Computed values

r2SCAN meta-GGA gives monoclinic Ca2Gd2O5 (space group C2/m) a volume of 14.3 Å³/atom.

r2SCAN meta-GGA gives Y2RuO5 (space group P21/c) a volume of 12.5 Å³/atom.

r2SCAN+rVV10 gives Mg5N2Te2 (space group P4/mmm) a volume of 17.8 Å³/atom.

r2SCAN+rVV10 gives rhombohedral N3PW (space group R3m) a volume of 10.2 Å³/atom.

r2SCAN meta-GGA gives monoclinic BaNi3Se4 (space group P21/c) a volume of 21.9 Å³/atom.

r2SCAN meta-GGA gives triclinic Ag2Ba2Te5W (space group P1) a volume of 31.5 Å³/atom.

r2SCAN meta-GGA gives trigonal MgMn2O2P2Sr2 (space group P-3m1) a volume of 19.2 Å³/atom.

r2SCAN meta-GGA predicts that trigonal Al2BInS6 (space group P31) has a volume of 20.4 Å³/atom.

r2SCAN+rVV10 predicts that orthorhombic P5Ti2V3 (space group Pmma) has a volume of 14.7 Å³/atom.

r2SCAN meta-GGA predicts that tetragonal AsGa5Sc (space group I-4m2) has a volume of 19.2 Å³/atom.

r2SCAN meta-GGA predicts that Sb2TeO8 (space group P-1) (no spin) has a volume of 11.7 Å³/atom.

r2SCAN+rVV10 predicts that SnSi2O5 (space group C2) has a volume of 13.6 Å³/atom.

r2SCAN meta-GGA predicts that rhombohedral Be17Tc2 (space group R-3m) has a volume of 8.3 Å³/atom.

r2SCAN meta-GGA predicts that Cu3Ge (space group Pm-3m) has a volume of 12.4 Å³/atom.

r2SCAN+rVV10 predicts that Ti2MnNiGe2 (space group Pmn21) has a volume of 14.2 Å³/atom.

r2SCAN meta-GGA predicts that orthorhombic GeO6Y2Zn (space group Ibca) has a volume of 12.3 Å³/atom.